{"formula": "InP (indium phosphide)", "case": "Pd_In defect, net spin moment: 2 μB for charge +1, 3 μB for charge 0", "xc": "DD-r2SCAN", "remark": "the same atoms are lower as another defect; the spin is unsure; such values missed their lab check", "luminescence band width at 0 K for capture of an electron by the defect with charge +1 [eV]": 0.12}
{"formula": "non-polar Pbcn phase of HfO₂ with 3.12% of the cations replaced by La and 3.12% by V", "case": "σ = 0, single SQS configuration, Hf₃₀LaVO₆₄", "xc": "DFT (LDA)", "remark": "not checked against measurements", "energy relative to the polar orthorhombic Pca2_1 phase [meV per formula unit]": 93.6}
{"formula": "CH₃ overlayer on the Al/Cu-terminated η2-CuAl(001) surface, indexed with b < c < a", "case": "supercell area of 1.23 nm²", "xc": "r2SCAN+rVV10//rev-vdW-DF2", "remark": "not checked against measurements", "mean energy of adsorption per adsorbed species at 0.8 nm⁻² (more negative = stronger binding, zero = unbound) [eV]": -2.31, "mean energy of adsorption per adsorbed species at 4.1 nm⁻² (more negative = stronger binding, zero = unbound) [eV]": -2.22, "mean energy of adsorption per adsorbed species at 5.7 nm⁻² (more negative = stronger binding, zero = unbound) [eV]": -2.12, "mean energy of adsorption per adsorbed species at 8.1 nm⁻² (more negative = stronger binding, zero = unbound) [eV]": -2.02, "mean energy of adsorption per adsorbed species at 8.9 nm⁻² (more negative = stronger binding, zero = unbound) [eV]": -1.87}
{"formula": "cubic Y2O3", "sg": "Ia-3", "case": "F on O's site next to Hf on Y's site, charge 0, on the Y site with 6 O at 2.25 to 2.33 Å, atom: O with 1 Hf at 2.07 Å and 3 Y at 2.33 to 2.40 Å, 2.1 Å from the defect", "xc": "HSE06 ΔSCF on r2SCAN geometries", "remark": "such values missed their lab check", "O 1s core-level shift relative to the perfect crystal [eV]": 0.35}
{"formula": "HfZrO4", "sg": "Pc", "case": "Ta on Hf's site next to interstitial H, polar orthorhombic phase, Hf and Zr in alternate (001) planes, charge -1, spin 1/2, about C1 symmetry, nucleus: O with 1 Ta at 2.05 Å, 2 Zr at 2.05 to 2.13 Å and 1 H at 2.28 Å, 2.05 Å from the atom with the most spin", "xc": "r2SCAN on HSE06 geometries", "¹⁷O quadrupole coupling constant [MHz]": 2.41, "atomic spin population (Voronoi partitioning) [electrons]": 0.052}
{"formula": "diamond(100)(2×1) with a single H on every dimer atom", "case": "etch step (*C)CH3 → *CH + CH2(g) (CH2 leaving; once the site has reacted with 2 H2), cell area 1.01 nm²", "xc": "HSE06-D3(BJ)//r2SCAN+rVV10", "remark": "its k-points omit Γ, so the gap may be too wide; may include the relief of strain in an etched pit", "calculated HOMO–LUMO gap of the thin slab after the step (including surface states, any gaseous product removed) [eV]": 4.54, "vacuum-referenced energy of the slab's highest occupied state after reaction and desorption of any volatile product [eV]": -5.03, "E_LUMO − E_vac of the slab (after the step, any gaseous product desorbed) [eV]": -0.49}
{"formula": "amorphous-phase Zr₂Al₂O₇", "case": "reaction Zr-O + NH3 → Zr-NH2 + H-O of one molecule with one Zr-O bond, one selected 2.03 Å bond with a low TS and a low product, the attacked Zr bonded to 7 O, the leaving O bonded to 1 Al and 2 Zr at 104° and 129° to the bond", "xc": "r2SCAN on r2SCAN+rVV10 geometries", "remark": "the same calculation in r2SCAN+rVV10 missed its lab check on reaction energies; a learned potential made the glass; other bonds change too; the search is unsure in glasses with a metal; the attacked bond doesn't fully break", "energy of the product minus that of the free molecule plus the empty glass [eV]": 0.92}
{"formula": "P21/c monoclinic phase of Hf₀.₅Zr₀.₅O₂ with Sc dopants on 9.38% of cation sites and V co-dopants on 9.38%", "case": "σ = 0, single SQS configuration, Hf₁₃Zr₁₃Sc₃V₃O₆₄", "xc": "DFT-PBEsol", "remark": "not checked against measurements", "mean optical dielectric constant": 5.50}
{"formula": "Al(CH₃)Cl₂_ads on rhodium (100)", "xc": "detailed balance with unit sticking on optB88-vdW//rev-vdW-DF2", "remark": "the same calculation in rev-vdW-DF2 missed its lab check on binding energies; some starts fell apart, so it may be short-lived", "log10 of the desorption rate constant in s⁻¹ at 200 °C": -6.9, "log10 of the desorption rate constant in s⁻¹ at 300 °C": -2.8, "log10 of the desorption rate constant in s⁻¹ at 400 °C": 0.1}
{"formula": "pristine NiAl(110)", "case": "ordered monolayer of the phosphonic acid C6H7O3P (R-PO(OH)2 → RPO3H* + ½ H2, R = phenyl), packing density 3.46 molecules/nm², 2 per supercell", "xc": "optB88-vdW on rev-vdW-DF2 geometries", "remark": "not checked against measurements", "ΔE_rxn per molecule (vs uncoated surface + gas, negative if favourable) [eV]": -2.88}
{"formula": "β-silicon nitride", "case": "P_Si–Ti_Si pair, charge 0, spin 1/2, about C1 symmetry, nucleus: Si with 4 N at 1.73 to 1.74 Å, 4.59 Å from the atom with the most spin", "xc": "DD-PBE0 on HSE06 geometries", "atomic spin population (Voronoi partitioning) [electrons]": 0.003}
{"formula": "h-BN", "sg": "P63/mmc", "case": "Al on B's site, at the measured lattice, charge -1, spin 1/2, about Cs symmetry, nucleus: N with 3 B at 1.44 to 1.50 Å, 1.5 Å from the atom with the most spin", "xc": "r2SCAN on HSE06 geometries", "remark": "this charge is never the stable one", "CQ(¹⁴N) [MHz]": 0.81, "atomic spin population (Voronoi partitioning) [electrons]": 0.081}
{"formula": "reaction H2* + Cl* → HCl* + H* on Ru/Si-terminated CsCl-type RuSi(110) precovered with 8.2 Cl per nm²", "case": "supercell area of 0.97 nm²", "xc": "optB88-vdW//rev-vdW-DF2", "remark": "the same calculation in rev-vdW-DF2 missed its lab check on clean surfaces' barriers; the layer rearranges into a higher form than its reference, and a lower one may exist; the surface itself rearranges; the layer has a lower arrangement that the search missed; the search may have missed a lower arrangement of the layer", "barrier height from the separately adsorbed reactants [eV]": 1.05}
{"formula": "α-Al₂O₃(0001) hydroxylated to 15.3 bridging OH/nm²", "case": "reaction O-Al(NMe2)2* + H2O → O-Al(NMe2)(OH)* + HNMe2 (co-reactant's ligand exchange; following O-H* + Al(NMe2)3 → O-Al(NMe2)2* + HNMe2; the grafted Al is bonded to one O and one OH of the surface), cell area 1.37 nm²", "xc": "transition-state theory on r2SCAN+rVV10", "remark": "this method missed its lab check on barriers", "decimal log of the rate constant in s⁻¹ for passing the barrier from an intermediate at 100 °C": 7.8, "decimal log of the rate constant in s⁻¹ for passing the barrier from an intermediate at 200 °C": 8.7, "decimal log of the rate constant in s⁻¹ for passing the barrier from an intermediate at 300 °C": 9.3, "decimal log of the rate constant in s⁻¹ for passing the barrier from an intermediate at 400 °C": 9.8}
{"formula": "GaAs (gallium arsenide)", "case": "O_As–Hᵢ pair, charge 0, C3v symmetry, local vibrational mode: the 2nd highest of 4, shared by the defect's O and H, 2-fold degenerate", "xc": "DFT (r2SCAN)", "remark": "the cell may be too small", "ν_harm(¹⁸O) − ν_harm(¹⁶O) for isotopic substitution of the defect O [cm^-1]": -4.3}
{"formula": "enol-form 1,1,1,5,5,5-hexafluoroacetylacetone on bare Al(111)", "case": "non-dissociative adsorption, θ = 0.91 nm⁻²", "xc": "r2SCAN+rVV10", "ΔΦ [eV]": 0.29}